Simulation summary

formula & symmetry & case & method & remark & result \\
\hline
GeCSi₁₀ & Cm, No. 8 & +2.25% shear strain between [010] and [001] & PBE & - & energy relative to the unstrained structure 1.511 meV per atom; shear component of the stress tensor 1.137 GPa \\
ordered Ta₀.₅Nb₀.₅P & Pc, No. 7 & +1.5% biaxial strain in the (001) plane, other dimensions held & SevenNet-0 (machine-learned potential) & - & energy relative to the unstrained structure 10.28 meV per atom; mean in-plane stress σ∥ (positive = tensile) 6.533 GPa \\
zinc-blende cadmium monoxide & - & +1% biaxial strain in the (110) plane & PBE & - & energy relative to the unstrained structure 1.104 meV per atom; mean in-plane stress σ∥ (positive = tensile) 1.103 GPa \\
GeSb2S4 & - & sheet, +2.4% uniaxial strain in its plane, at right angles to a shortest lattice vector & rev-vdW-DF2 & - & energy relative to the unstrained structure 2.655 meV per atom; uniaxial stress (tension positive) 1.913 N/m \\
Be₂Ge & Fm3̄m, No. 225 & +2.25% biaxial strain in the (110) plane, other dimensions held & MACE-MPA-0 (machine-learned potential) & - & energy relative to the unstrained structure 8.991 meV per atom; mean in-plane stress σ∥ (positive = tensile) 4.746 GPa \\
Li2GaAlO4 & C2/m & +2% biaxial strain in the (001) plane & PBE+D3 & - & energy relative to the unstrained structure 5.312 meV per atom; mean in-plane stress σ∥ (positive = tensile) 4.742 GPa \\
TaTiRe₂ & P2/m, No. 10 & -0.5% biaxial strain in the (001) plane & PET-OMAD-S (machine-learned potential) & - & energy relative to the unstrained structure 0.759 meV per atom; mean in-plane stress σ∥ (positive = tensile) -1.596 GPa \\
ordered W₀.₇₅Mo₀.₂₅ & P2/m, No. 10 & +0.75% uniaxial strain along [100] & LDA & doubtful & energy relative to the unstrained structure 0.857 meV per atom \\